Computed values

oxygen vacancy (V_O) close to the interface of ZnO(112̄0) with amorphous Al₂O₃, 0.5 Å deep in ZnO, measured from interface 1 by TASK (remark: one site in one model; shallow levels aren't counted) → energetically favoured charge state with EF at the top of the ZnO valence band 2 e, charge state with the lowest formation energy for EF at the CBM of ZnO 0.00 e